formula, symmetry, case, theory, remark, ¹⁷O quadrupole coupling constant [MHz], ∫(ρ↑ − ρ↓) dV over the atom's Voronoi cell [electrons]
α-Al2O3, R-3c, "F on O's site next to N on O's site, charge +1, spin 1/2, about C1 symmetry, nucleus: O with 4 Al at 1.87 to 1.97 Å, 2.65 Å from the atom with the most spin", r2SCAN on HSE06 geometries, -, 2.35, 0.022
monoclinic HfO2, P21/c, "Mg on Hf's site next to Nb on Hf's site, charge 0, spin 1/2, about C1 symmetry, nucleus: O with 2 Hf at 2.00 to 2.01 Å and 1 Mg at 2.11 Å, 2.72 Å from the atom with the most spin", r2SCAN on HSE06 geometries, this charge is never the stable one, 1.44, 0.064